First-principles data

| Compound | Case | Method | Remark | Result |
|---|---|---|---|---|
| interstitial H in amorphous InGaZnO4 of low density (5.53 g/cm³) | mean over sites, Fermi level at the conduction band minimum, against ½H2 | HISS | a learned potential made the glass; not checked against measurements; some of its traps are shallow in r2SCAN, and may ionise in a larger cell | E_f (q = -1) 0.12 eV |
| Mo(110) surface with a 1/2 ML (2×1) oxygen overlayer in threefold sites | surface Mo atom (bonded to O and 10 Mo, and to O of the adsorbate; 1.1 Å below the adsorbate-free surface's top heavy atom) beside intact adsorbed iPrOH, coverage 0.89 per nm² | RPBE ΔSCF on r2SCAN+rVV10 geometries | - | binding energy of the Mo 3d5/2 photoemission line (zero at the Fermi level, calibrated using one measured line) 228.14 eV; Mo 3d5/2 chemical shift referenced to the substrate's own Mo 3d5/2 line 0.24 eV |
| gaseous Ir(thd)(cod) | cod: 1,5-cyclooctadiene, thd: 2,2,6,6-tetramethyl-3,5-heptanedionato | PBE0-D3(BJ) | - | distance from the central Ir to the ligand O atom 2.031 Å; min. d(Ir-C) (central atom–ligand) 2.080 Å; r_max(Ir–C), central atom to ligand 2.093 Å; intrinsic atomic orbital charge on the central Ir 0.74 e; q_Bader(Ir), central atom 0.79 e |
| HfO2(-111) (monoclinic, clean surface) | one impact of a neutral 25 eV Ar atom, incident along the normal, on a line that passes 0.80 Å from O 1.2 Å below the top and 1.59 Å from Hf 1.2 Å below the top, slab at 0 K | DFT (r2SCAN) | not checked against measurements; one trajectory, not a mean | reaction energy for initial slab + free projectile → relaxed slab + outgoing species at rest 1.04 eV |